[optB88-vdW] NbMoSe4 in Cm: volume per atom = 22.1 Å3/atom
[LDA] S2Ta, nanosheet: work function Φ = 6.09 eV
[PET-OMat-S (machine-learned potential)] CdHgSe4Zn2 in P3m1, trigonal, superlattice with a 2 + 2 repeat: formation energy = -0.53 eV per atom
[PBE] Al2CGa2O2Si in P3m1, trigonal, superlattice with a 1 + 1 repeat: calculated energy gap = 0.00 eV
[PET-OMat-S (machine-learned potential)] Fe4Co2AgAu in Pmmm, 1 + 1 superlattice: formation energy = 0.15 eV per atom
[WC] CoCuP4 in P-1, triclinic: density of states within about 0.4 eV of the Fermi energy = 0.221 states/eV per atom
[PBE] SeTeZr, nanosheet, 180°-twisted bilayer with Te in the hollow position (remark: doubtful: the smearing may have much effect on the result): ionization potential (IP) = 5.31 eV
[EAM (force field)] CuFeNi2 in P2/m, monoclinic: volume per atom = 11.3 Å3/atom
[MACE-MPA-0 (machine-learned potential)] Na2NbO6Ta in R3, rhombohedral: elastic stiffness constant C44 = 47.41 GPa, highest Γ-point phonon frequency of the simulation cell = 906.0 cm^-1, isotropic Poisson ratio (VRH) = 0.278, longitudinal sound velocity vl (polycrystalline) = 5.805 km/s, S-wave velocity of the polycrystalline material = 3.219 km/s, θD^el = 461.1 K
[PBE+D3(BJ)] GaS3Sc, nanosheet: formation energy = -1.33 eV per atom
[PBE] TaVCN in P3m1: volume per atom = 10.2 Å3/atom
[PBE] CdIMnP in P3m1, trigonal: magnetic moment = 0.99 μB per atom